Computed values

formula & space group & system & functional & remark & result \\
\hline
LaZn4 & I4/mmm & - & HSE12 & - & near-Fermi-level density of states (DOS, window half-width ≈ 0.2 eV) 0.236 states/eV per atom \\
YSi$_{2}$ & P6/mmm & shear strain of +1.2% between the [0001] and [1$\bar{1}$00] directions & HSE06 hybrid DFT & without LO-TO splitting & highest phonon wavenumber at q = 0 (without LO–TO splitting) 419 cm-1 \\